DFT results

At the r2SCAN+rVV10 on rescaled rev-vdW-DF2 geometries level, inward diffusion of B at the Rh(110) surface (1.6 B atoms/nm², from its most stable site on the surface to that up to 2.15 Å deep) (remark: not checked against measurements) shows an Ea (overall, without ZPE) of 0.69 eV.

At the DFT-PBEsol level, germanium replacing tellurium in zinc telluride (F4̄3m) (charge -2) shows a Ge–Zn distance to the 4 nearest Zn neighbors of 2.36 Å and a longitudinal force constant ΦL(Ge–Zn) for the 4 Zn atoms nearest to Ge of 7.2 eV/Å².